First-principles data

| compound | symmetry | case | method | surface energy [J/m²] |
|---|---|---|---|---|
| Bi6SeO12 | R-3 | (21-34) surface | r2SCAN meta-GGA | 0.37 |